Computed values

We ran PBE+D3(BJ) on Li3N-type sodium nitride (shear strain of +2.25% between the [0001] and [1-100] directions) (remark: doubtful: the cell isn't fully relaxed) and found that its density of states within about 0.2 eV of the Fermi level is 0.089 states/eV per atom, its energy relative to the unstrained cell is 0.321 meV/atom and its shear stress is 0.208 GPa.
When TaNb3CO3 (R3m) is calculated with MACE-MPA-0 (machine-learned potential), the lowest optical phonon at the zone centre (negative if imaginary) is 58.18 cm⁻¹.